Simulation summary

1. YIn2GaN4 (No. 25): HSE06 unit-cell parameter a 3.491 Å, cell length b 7.139 Å, lattice constant c 4.790 Å, density 6.179 g/cm^3, average nearest-neighbor distance 2.069 Å
2. CSi3 (No. 164): PBEsol calculated band-gap energy 0.00 eV
3. CdSiSb2 (I-42d): HSE06 calculated band-gap energy 0.85 eV
4. Rb3NaI8 (No. 8): HSE06 calculated band-gap energy 1.87 eV
5. Li2AgSn (No. 225): rev-vdW-DF2 formation energy -0.30 eV per atom
6. Sb5AlN3P3 (No. 156): PET-OMat-S (machine-learned potential) formation energy 0.23 eV per atom
7. MgFeO4 (No. 30), keeping the MgRuO4 lattice: r2SCAN maximum site-projected spin moment 2.206 μB
8. Cs2PtF4Cl2 (No. 139): PBEsol (remark: without LO-TO splitting) highest-frequency Γ mode without LO–TO splitting 554 cm-1
9. Ca2AgIn (No. 225): r2SCAN+SOC near-Fermi-level density of states (DOS, window half-width ≈ 0.2 eV) 0.609 states/eV per atom, mean Fermi velocity ⟨vF⟩ 6.513 10⁵ m/s
10. NiAl7 (No. 12): EAM (force field) mean atomic volume 16.0 A^3/atom
11. SrCaSe6 (No. 81): LDA orientationally averaged effective hole mass (harmonic average) 1.166 mₑ
12. ZrSn2S2Se4 (No. 156): r2SCAN+D3(BJ) calculated band-gap energy 0.84 eV
13. GeSi3C4 (No. 115), uniaxial strain ε = -3% along [001]: r2SCAN (remark: without LO-TO splitting) highest-frequency Γ mode without LO–TO splitting 913 cm-1
14. Ti6As (No. 162): r2SCAN+rVV10 near-Fermi-level density of states (DOS, window half-width ≈ 0.2 eV) 0.551 states/eV per atom
15. Sn2MoSiO6 (No. 146): optB86b-vdW near-Fermi-level density of states (DOS, window half-width ≈ 0.2 eV) 0.453 states/eV per atom, degree of spin polarisation around EF 100 %, maximum site-projected spin moment 1.590 μB
16. ZrNi2Cu3 (No. 191): r2SCAN bulk resistivity at room temperature 13.7 uOhm cm